Simulation summary

Formula & Symmetry & Functional & Formation energy from the elements [eV atom⁻¹] \\
\hline
MoV3O6 & R3, No. 146 & r2SCAN+U & -2.35 \\
BiIn5Ca2 & Pbam, No. 55 & r²SCAN & -0.43 \\